Calculated properties

Compound	Symmetry	Theory	Remark	Formation energy referenced to the F-43m phases of YAuAgIn and YAuAgGa [meV/atom]
Y3Au3Ag3InGa2	Imm2	DFT (PBEsol)	doubtful: the cell and its end members may not have kept one structure	1.782